DFT results

Compound  Space group  Case  Theory  Remark  Result
Cu₂O(100) slab with 5.6 bridge-bonded OH per nm² (native Cu oxide model)  -  bis(acetylacetonato)dicarbonylruthenium adsorbed, in-plane cell area 1.43 nm², pressure of the gas 10 Pa  transition-state theory on rev-vdW-DF2//r2SCAN+rVV10  not checked against measurements  log10 of the equilibrium fractional coverage of the molecular (non-dissociated) precursor state at 250 °C, ignoring its reactions -7.8
bare Mo(110) versus methylated amorphous SiO2 (a model of SiOCH), with 2.8 Si-CH3 and 1.4 OH per nm²  -  initial uptake of bis(ethylcyclopentadienyl)ruthenium after the inhibitor acetylacetone (enol) (100 Pa; a full layer wherever it stays), precursor at 10 Pa  transition-state theory on rev-vdW-DF2//r2SCAN+rVV10 (no better than guessing on published processes)  this method missed its lab check on sticking probabilities; first steps on ideal surfaces, not a film's selectivity; one patch of a glass that a learned potential made; the slab may have a lower form; this approach missed its lab check on selectivity; uptake on Mo(110) may be too high; uptake on SiOCH may be too high  log10 of the Mo(110)/SiOCH uptake rate ratio at 250 °C -6.0; log10 of the Mo(110)/SiOCH uptake rate ratio at 350 °C -5.7
beta-Si₃N₄  #176  N_Si defect, charge 0, spin 1/2, about C1 symmetry, nucleus: Si with 4 N at 1.71 to 1.77 Å, 2.63 Å from the atom with the most spin  PBEsol on HSE06 geometries  -  N↑ − N↓ in the atom's Voronoi cell 0.015 electrons
polar orthorhombic (Pca21) Hf0.5Zr0.5O2 with La on 12.5% of the cation sites, Ce on 6.25% of the cation sites and compensating vacancies on 3.12% of the O sites  -  stress-free, one quasi-random Hf13Zr13La4Ce2O62 cell  HSE06 on r2SCAN+rVV10 geometries  not checked against measurements; the polar phase is strongly distorted  calculated energy gap (counting any defect levels) 3.4 eV
the reaction AlBr2I* → AlBrI* + Br* on Al-terminated γ-TiAl(110)  -  -  optB88-vdW//rev-vdW-DF2  this method puts whole depositions too far uphill  energy of reaction with all species adsorbed separately 0.02 eV
amorphous form of InGaZnO₄  -  Zn atom (bonded to 5 O; 2.44 Å from the defect) at interstitial H (charge -1; as a hydroxyl; nearest metals Ga at 2.3 Å, Ga at 2.4 Å, Zn at 2.4 Å, In at 2.6 Å and Zn at 2.7 Å)  r²SCAN  such values missed their lab check; a learned potential made the glass; it may ionize in a larger cell; metals trap two of the electrons, and in HSE06 such forms are almost never as stable as charge +1; includes a lasting rearrangement of the glass  C_Q (e²qQ/h) of ⁶⁷Zn 21.6 MHz; quadrupole asymmetry parameter η 0.19
gas-phase reaction [ZnMe(OAc)]2 → 2 ZnMe(OAc)  -  -  ωB97M(2)//PBE0-D3(BJ)  not checked against measurements  ΔH_diss(298 K) 85.7 kJ/mol
Al₂O₃-covered GaN(0001)  -  N atom (bonded to 3 Ga at 1.91 to 2.00 Å and 1 Al at 1.92 Å; 2.4 Å from the defect's centre; 0.7 Å into the GaN from the interface at the N face (000-1) of GaN) at interstitial H (charge -1; 2.2 Å into the GaN from the interface at the N face (000-1) of GaN) in a stack  HSE  one small model of the interface; the glass has partly ordered  N IAO charge (ground state) -0.91 e
dissociative attachment of a free electron to SiCl₄ (gas phase, products SiCl₃⁻ and Cl)  -  -  CCSD(T)//ωB97X-D3(BJ)  not checked against measurements  thermochemical threshold E_th(0 K) 1.77 eV
vacancy-compensated antipolar Pbca-Hf₀.₅Zr₀.₅O₂ (3.12 cation% Y, 3.12 cation% Sc, 1.56% of O sites vacant)  -  zero pressure, one Hf₁₅Zr₁₅YScO₆₃ SQS  HSE06 on r2SCAN+rVV10 geometries  not checked against measurements  calculated energy gap (counting any defect levels) 5.1 eV
the reaction CHC* + O* → C2* + OH* on Rh(111)  -  -  harmonic transition-state theory on rev-vdW-DF2  this method missed its lab check on barriers  200 °C forward rate constant per site at unit coverages, log10(k/s⁻¹) -3.6; 300 °C forward rate constant per site at unit coverages, log10(k/s⁻¹) -0.6; 400 °C forward rate constant per site at unit coverages, log10(k/s⁻¹) 1.5; log10(k_rev/s⁻¹) at 300 °C, per site at unit coverages 6.4
Cu_6 cluster adsorbed on a freestanding MoS₂ monolayer with a top-side S vacancy concentration of 1/16  -  lowest-energy structure found, unreacted with the surface  GGA-PBEsol  the same calculation in r2SCAN+rVV10 missed its lab check  E_f/atom, referenced to the bulk metal 1.05 eV; binding energy per atom relative to free atoms (positive = bound) 3.03 eV
alpha-quartz SiO₂  #154  Os_Si defect, charge +1, spin 1/2, about C2 symmetry, nucleus: Si with 4 O at 1.60 to 1.62 Å, 5.56 Å from the atom with the most spin, mean of 2 alike  DD-PBE0 on HSE06 geometries  -  N↑ − N↓ in the atom's Voronoi cell 0.000 electrons
gaseous SnH3(tBu)  -  name: (tert-butyl)trihydridotin  binary-encounter-Bethe (BEB) theory on Hartree-Fock orbitals with an ωB97M-V threshold  not checked against measurements  Maxwellian electron-impact ionization rate coefficient at T_e = 2 eV 3.9e-16 m³/s; Maxwellian electron-impact ionization rate coefficient at T_e = 3 eV 3.2e-15 m³/s; Maxwellian electron-impact ionization rate coefficient at T_e = 5 eV 2.1e-14 m³/s; Maxwellian electron-impact ionization rate coefficient at T_e = 10 eV 1.1e-13 m³/s
gas-phase reaction Ir(EtCp)(C2H4)2 → Ir(EtCp)(C2H4) + C2H4  -  -  r2SCAN-D4//PBE0-D3(BJ)  not checked against measurements  BDE at 298 K 204.5 kJ/mol
gaseous [NbF5]2  -  name: niobium pentafluoride dimer  ωB97M-V//ωB97X-D3(BJ)  -  Nb 4d character of the excess-electron orbital in the relaxed anion 72 %; F 2p character of the excess-electron orbital in the relaxed anion 19 %; proportion of the added electron's orbital lying outside the occupied shells of the free atoms at the optimized anion geometry 9 %; √⟨r²⟩ of the excess-electron orbital at the anion's equilibrium structure 1.3 Å
the reaction Al(CH3)* → Al* + CH3* on Mo(110)  -  -  rev-vdW-DF2  this method puts whole depositions too far uphill  energy of reaction with all species adsorbed separately -0.12 eV
layer of (100)-oriented o-Hf₀.₅Zr₀.₅O₂ with an amorphous SiO₂ underlayer  -  Si atom (bonded to 3 O at 1.55 to 1.56 Å; 2.1 Å from the defect's centre; 3.9 Å into the amorphous SiO2 from the interface) at an O vacancy (charge +2; 2.1 Å into the amorphous SiO2 from the interface) in a stack  r2SCAN ΔSCF on HSE06 geometries  atoms' shifts narrowly missed their lab check; one small model of the interface; the alloy is an ordered stand-in; includes a wider rearrangement of the stack; a final state kept from drawing electrons into an empty level; the frozen core made Si's shifts 12% too large in test molecules  Si 2p chemical shift from the average binding energy in the bulk-like region of the amorphous SiO₂ in the absence of the defect 2.47 eV
gaseous PH2(SH)⁻  -  doublet, anion of: (sulfanyl)phosphine  ωB97X-D3(BJ)  -  P–H interatomic distance (central atom to ligand) 1.418 Å; d(P–S) 2.820 Å; angle between two P–H bonds 93 °; smallest H–P–S bond angle 86 °; largest hydrogen–phosphorus–sulfur bond angle 87 °
cation-vacancy-compensated O-doped zinc blende Al₀.₈₃Sc₀.₁₇N (O on 12.5% of anion sites, vacancies on 4.17% of cation sites)  -  zero pressure, one Al₃₈Sc₈N₄₂O₆ SQS  DFT-LDA  not checked against measurements  a-axis lattice parameter 4.401 Å
wurtzite GaN alloyed with Sr and Si at 4.17% and 4.17% of the cation sites, respectively  -  zero pressure, one Ga₄₄Sr₂Si₂N₄₈ SQS  r²SCAN  not checked against measurements  static dielectric constant perpendicular to c at fixed strain 9.97; static k value along c at fixed strain 11.05
cubic W  #229  freestanding (110) thin film (t = 0.22 nm), conduction along [001] at 300 K, thickness of 1 atomic plane  RPBE on rescaled r2SCAN geometries  not checked against measurements  ballistic conductance per unit width 9.69 G₀/nm; conductance per unit cross-section in the ballistic limit 3.32 ×10¹⁵ S/m²; (G_bal/A)/(G_bal/A)_bulk 3.69; conductivity relative to bulk at the same constant relaxation time 2.97
wurtzite Al0.83Sc0.17N with Gd on 4.17% of the cation sites  -  stress-free, one quasi-random Al38Sc8Gd2N48 cell  GGA-PBEsol  the same calculation in r2SCAN+rVV10 missed its lab check  in-plane optical dielectric constant (perpendicular to c) 5.19; high-frequency dielectric constant parallel to the c axis 5.39
complexation of [WO₂Cl(OH)(H₂O)₂] by Cl⁻ in water that consumes H⁺ and yields [WO₂Cl₂(H₂O)₂] plus H₂O  -  -  r2SCAN-D4/SMD//B3LYP-D4 with 12 explicit outer waters  not checked against measurements, and ωB97M-V/SMD's mean absolute error on binding constants is 1.8 log units  base-10 logarithm of the equilibrium constant at 25 °C -9.9
reaction TaCp(CO)4* → Ta(CO)4* + (Cp)* on Si-terminated TaSi2(10-12)  -  -  r2SCAN+rVV10//rev-vdW-DF2  the same calculation in rev-vdW-DF2 missed its lab check; the surface itself rearranges; DFT didn't follow the whole path  forward barrier E_a,fwd, referenced to the adsorbed reactant 1.26 eV; E_TS relative to the gas-phase reactant -0.13 eV
dissociative electron attachment to gas-phase InCl₂Br yielding Cl⁻ and InClBr  -  -  PBE0-D3(BJ)//ωB97X-D3(BJ)  not checked against measurements  thermochemical threshold E_th(0 K) 0.05 eV
Si(100)(2×1) with Cl–Si–Si–Cl dimers after replacement of Cl by F to a coverage of 3.4 × 10¹⁴ atoms/cm²  -  recoil ejection of F from the surface, one trajectory with 6.889 eV imparted along the outward normal to F lying 0.42 Å below the uppermost atom and held to the surface by 1 F-Si bond, 1.18 nm² surface cell at 0 K  r2SCAN molecular dynamics  -  F rise (t = 6.74 fs) 0.53 Å; F rise (t = 14.9 fs) 1.06 Å; F rise (t = 25.32 fs) 1.59 Å; F rise (t = 36.3 fs) 2.02 Å; F rise (t = 52.45 fs) 2.53 Å; F rise (t = 71.13 fs) 3.04 Å
monoclinic HfO₂  #14  P_O defect, 3-coordinate O site, mean O–Hf bond length 2.08 Å, spin-only moments 0 μB (charge +3) and 1 μB (charge +2), charge +3 in a higher-lying local minimum  r²SCAN  it has rearranged away from the named sites; one charge is never the lowest (negative U); one vibration describes it poorly; such barriers missed their lab check, and real ones can be far lower  electron capture barrier E_b (classical, CCD, initial charge state q = +3) 0.58 eV; activation barrier for capture of an electron at charge +3, Marcus model 0.09 eV
H₃PO₄-assisted hydrolysis of the Si–N bond in the silicon nitride cluster model Si(NH₂)₂(OH)-NH₂ in aqueous solution  -  3 additional explicit waters, etchant concentration 1 mol/L, associative mechanism, alternative to the lowest-energy path located  r2SCAN-D4/SMD//B3LYP-D4  this method missed its lab check; ωB97M-V's Si-N barriers are far below those from measured etch rates  largest free energy barrier at 25 °C measured from the reactants or any preceding minimum 35.0 kJ/mol
isolated neutral Al–Ba atom pair  -  lowest-energy state found, separate α and β spatial orbitals  scalar-relativistic r2SCAN  -  ⟨S²⟩ value at R = 1.2 Å 3.80; ⟨S²⟩ value at R = 1.3 Å 0.79; ⟨S²⟩ value at R = 1.4 Å 0.78; ⟨S²⟩ value at R = 1.5 Å 0.78; ⟨S²⟩ value at R = 1.6 Å 0.78; ⟨S²⟩ value at R = 1.8 Å 0.78
the second transition state in the aqueous cleavage of the Si-O bond of Si(OH)2F-OSi(OH)3 (a cluster model of SiO2) by NH2OH (by its O)  -  3 further explicit waters, etchant at 1 mol/L, associative path; at this point: 3 H transfers  B3LYP-D4/C-PCM  -  distance between the central Si and the leaving O 1.867 Å; modulus of the imaginary frequency ω_i 505 cm⁻¹
gaseous AlMe(NH3)  -  name: ammine(methyl)aluminium  CCSD(T)//ωB97X-D3(BJ)  not checked against measurements  vertical ionization energy 6.64 eV; adiabatic ionization energy (AIE) 6.35 eV